| compound | system | method | remark | shortest C-Ni contact [Å] | Voronoi volume of the C solute [Å3] |
|---|---|---|---|---|---|
| interstitial C atom at the asymmetrical (3 -4 0)/(2 -11 10) boundary of a Σ75 (52.2°) bicrystal of CsCl-type NiAl | site ranked 1 of 108 from the most stable by a learned potential, 0.81 solute atoms per nm² | r2SCAN | may depend on the cell's size | 1.91 | 8.5 |